BaRu6O12 (space group P4/n), at 600 K; r2SCAN (remark: metallic, and in good metals electrons carry most of the heat; the lattice part leaves out scattering by electrons, so may be too high); lattice thermal conductivity: 3.1 W/(m K); isotopically pure lattice thermal conductivity: 3.1 W/(m K); lattice thermal conductivity in 100 nm grains: 2.6 W/(m K); lattice thermal diffusivity: 0.98 mm²/s; isochoric heat capacity: 3.15 MJ/(m³ K); heat capacity weighted anharmonic linewidth percent of frequency: 2.1
layered perovskite NaYTiO4 (space group Pbcm); r2SCAN (remark: has imaginary modes); electronic permittivity: 4.02; refractive index: 2.01; birefringence: 0.116; reflectance below the gap: 0.112; electronic polarisability: 10.4 Å³ per formula unit; highest polar longitudinal frequency: 916 cm-1